Ca5BaTe6 (C2/m, monoclinic), Gd replacing Ca (Gd_{Ca}), Wyck. 4h, x/a = 0, y/b = 0.16, z/c = 0.5 by r2SCAN+rVV10 with HSE06 band edges (remark: further charges may be stable; 4f levels left out) -> transition level below conduction band (+1/0) 0.04 eV